Q: What does r2SCAN meta-GGA give for HfTi7Si8 (space group Pm) (under uniaxial strain of -1.6% in the [100] direction)?
A: The longest Si–neighbour distance in the first coordination sphere is 2.823 Å and the ⟨ε⊥⟩ is 0.380 %.